Y<sub>2</sub>ScRh<sub>3</sub>Ni<sub>3</sub>In<sub>3</sub> in Imm2, #44 (+1% (010) biaxial strain, out-of-plane dimension fixed) was studied in DFT (PBEsol), where its softest optical mode frequency at q = 0 (negative if unstable) equals 52.56 1/cm. Within DFT (r2SCAN), L12 TaRh<sub>3</sub> in Pm-3m, #221 (-1.2% [110] uniaxial strain) is found to have a softest optical mode frequency at q = 0 (negative if unstable) of 124.7 1/cm. Within HISS, MgCd<sub>3</sub>S<sub>4</sub> in P3m1, #156 is found to have a softest optical mode frequency at q = 0 (negative if unstable) of 38.60 1/cm. Within hybrid DFT (HSE06), Y<sub>4</sub>SbS<sub>3</sub> in I4/mmm, #139 is found to have a softest optical mode frequency at q = 0 (negative if unstable) of 64.64 1/cm. Within PET-OMAD-S (machine-learned potential), ZnInGaSe4 in I-4 is found to have a softest optical mode frequency at q = 0 (negative if unstable) of 66.74 1/cm. CdGeN2 in I-42d was studied in DFT (r2SCAN), where its softest optical mode frequency at q = 0 (negative if unstable) equals 118.4 1/cm. Within DFT (r2SCAN), LuAu<sub>5</sub> in F-43m, #216 is found to have a softest optical mode frequency at q = 0 (negative if unstable) of -29.63 1/cm. Zr<sub>4</sub>RhIn in P4/mmm, #123 was studied in MACE-MPA-0 (machine-learned potential), where its softest optical mode frequency at q = 0 (negative if unstable) equals 75.00 1/cm. zinc-blende SiGe ([001]–[110] shear strain: +1.2%) was studied in GFN1-xTB (tight binding), where its softest optical mode frequency at q = 0 (negative if unstable) equals 329.3 1/cm. Cs<sub>2</sub>Al<sub>2</sub>As<sub>2</sub>S in C2/m, #12 (under 8 GPa pressure) was studied in DFT-LDA, where its softest optical mode frequency at q = 0 (negative if unstable) equals 57.18 1/cm. AlSn<sub>3</sub>Cu<sub>2</sub> in Fmm2, #42 was studied in hybrid DFT (HSE06), where its softest optical mode frequency at q = 0 (negative if unstable) equals 67.94 1/cm. Within DFT (PBEsol), MoSnO<sub>4</sub> in P2<sub>1</sub>3, #198 (-1.5% equibiaxial strain in (001)) is found to have a softest optical mode frequency at q = 0 (negative if unstable) of 50.53 1/cm, a direction-averaged optical dielectric constant of 4.872 and a mean long-wavelength refractive index of 2.207. Ta<sub>3</sub>TiW<sub>4</sub> in Cmmm, #65 was studied in DFT (PBEsol), where its softest optical mode frequency at q = 0 (negative if unstable) equals 124.4 1/cm, its electron-phonon coupling constant λ equals 0.536 and its electron mean free path (EMFP) at 300 K equals 6.638 nm. W<sub>3</sub>S<sub>8</sub>O in Cmmm, #65 (under 8 GPa pressure) was studied in vdW-DF-cx, where its softest optical mode frequency at q = 0 (negative if unstable) equals -407.5 1/cm. Ca<sub>2</sub>HgSi in Fm-3m, #225 was studied in DFT (PBEsol), where its softest optical mode frequency at q = 0 (negative if unstable) equals 87.84 1/cm. Within DFT (PBEsol), BAl<sub>3</sub>N<sub>2</sub>P<sub>2</sub> in P3m1, #156 is found to have a softest optical mode frequency at q = 0 (negative if unstable) of -340.9 1/cm.